First-principles data

| Formula | System | Theory | min. Hirshfeld spin pop. per terminal O on central Mo | Maximum Hirshfeld spin population (α − β) of one monoatomic oxygen ligand on the central molybdenum | Lowest Hirshfeld spin population on one acetylacetonato ligand | Highest Hirshfeld spin population on one acetylacetonato ligand |
|---|---|---|---|---|---|---|
| gaseous MoO2(acac)2⁺ | doublet, cation of: bis(acetylacetonato)dioxomolybdenum | ωB97X-D3(BJ) | 0.00 | 0.01 | 0.00 | 0.99 |